Formula & Symmetry & Case & Method & Remark & Result \\
\hline
hexagonal lanthanum(III) oxide & P3̄m1 & Cᵢ center, using elemental reference phases for the atomic chemical potentials & HSE06 & a lower state may be missing; not checked against measurements & formation energy with the Fermi level at midgap 3.15 eV; defect charge state q (E_F at midgap) 4 e; formation energy in the +4 charge state with the Fermi level at the valence band maximum -7.40 eV; formation energy in the +2 charge state with the Fermi level at the valence band maximum -1.47 eV; formation energy in the 0 charge state with the Fermi level at the valence band maximum 4.53 eV; formation energy in the -1 charge state with the Fermi level at the valence band maximum 8.16 eV \\
amorphous InGaZnO₄ cooled from the melt at 3 K/ps & - & O atom (bonded to 1 In, 1 Ga and 2 Zn; 2.88 Å from the defect) at an O vacancy holding one H (charge +1; as H on metal; the missing O was bonded to 1 Ga and 2 Zn; nearest metals Ga at 1.5 Å, Zn at 2.0 Å, Zn at 2.6 Å, Ga at 2.9 Å and Ga at 2.9 Å) & LAK on r²SCAN geometries & such values missed their lab check; a learned potential made the glass; includes a lasting rearrangement of the glass & ¹⁷O NMR quadrupolar coupling parameter C_Q -1.54 MHz \\
the second intermediate in the aqueous oxidation of the Si-Ge bond of SiH2(OH)-Ge(GeH3)3 (a cluster model of SiGe) by peracetic acid & - & 3 further explicit waters, etchant at 1 mol/L, multistep oxidation; at this point: adduct & B3LYP-D4/C-PCM & - & Si–Ge distance to the leaving group 2.406 Å \\
NH₂NH on Cl/Mo(110) at an Cl precoverage of 8.9 atoms/nm² & - & simulation cell of 1.12 nm² in the surface plane & rev-vdW-DF2 & this method missed its lab check on clean surfaces; the layer rearranges into a higher form than its reference, and a lower one may exist & formation energy relative to NH₃(g) and H₂(g) 1.13 eV; weakening of adsorption relative to the clean surface (positive if weaker) 1.51 eV \\